Calculated properties

## bare tetragonal W2N(001), of the β-Mo2N type, ordered monolayer of the phosphonic acid C4H11O3P (R-PO(OH)2 → RPO3H* + ½ H2, R = butyl), 3.64 molecules per square nanometre, with 2 in the computational cell
rev-vdW-DF2 results
remark: this kind of calculation missed its lab check
monolayer thickness (from the uncoated surface's top atom to the molecules', not counting H): 6.8 Å

## bare Pt(111), ordered monolayer of the amine C4H11N (R-NH2 → RNH2*, R = butyl), 3.75 molecules per nm², 1 per cell
rev-vdW-DF2 results
remark: this kind of calculation missed its lab check
monolayer thickness (from the uncoated surface's top atom to the molecules', not counting H): 5.0 Å